Calculated properties

* low-density a-InGaZnO₄ (ρ = 5.24 g/cm³), H atom (of a hydroxyl; nearest O at 0.982 and 1.77 Å; its O has In at 2.20 Å (which has 6 O), In at 2.22 Å (6 O), In at 2.22 Å (6 O)) at interstitial H (charge +1; as a hydroxyl; nearest metals Zn at 2.4 Å, Zn at 2.4 Å, In at 2.7 Å, In at 2.7 Å and In at 2.7 Å): r2SCAN (remark: such values missed their lab check, which had only other elements; a learned potential made the glass) ²H quadrupole coupling constant C_Q 0.233 MHz, η (EFG) 0.05